First-principles data

Q: What does r2SCAN meta-GGA give for Ta2Fe3Co (space group P63/mmc)?
A: The total magnetic moment per atom is 1.04 μB/atom.